Simulation summary

## (010) orthorhombic Ga6MoTi surface (Cmcm)
the study of adsorption in the RPA (on RPBE's orbitals and structures) results
energy of CO on one atom less that at its best other site, in the RPA: -0.35 eV

## (001) tetragonal AuW2Ti surface (P4_2/mmc)
the study of adsorption in the RPA (on RPBE's orbitals and structures) results
energy of CO on one atom less that at its best other site, in the RPA: 0.37 eV

## (11-20) trigonal GaNi2TcTi2 surface (P-3m1), sites: 2
the study of adsorption in the RPA (on RPBE's orbitals and structures) results
energy of CO on one atom less that at its best other site, in the RPA: 0.15 eV

## (11-20) trigonal Bi2PtPd surface (P-3m1), sites: 2
the study of adsorption in the RPA (on RPBE's orbitals and structures) results
energy of CO on one atom less that at its best other site, in the RPA: -0.17 eV